First-principles data

tetragonal Sc4Ir3Ag [P4/mmm] / r²SCAN (remark: doubtful) / electronic DOS in a window of about ±0.4 eV centered on the Fermi energy: 0.406 states/eV per atom